Calculated properties

## Ga3AlO6 [Cm], -1% uniaxial strain along [010]
DFT-PBEsol results
lattice constant a: 12.21 Å
lattice constant b: 2.976 Å
lattice constant c: 5.773 Å
density: 5.416 g/cm³
mean distance to the nearest neighbour: 1.856 Å
shortest distance from Al to its first shell of neighbours: 1.873 Å